DFT results

* InTeCl (space group P6_3mc): PBE0@PBE calculated lowest direct bandgap 2.116 eV
* TiSiO4 (space group Cmmm): GW (G₀W₀@PBE) calculated lowest direct bandgap 2.870 eV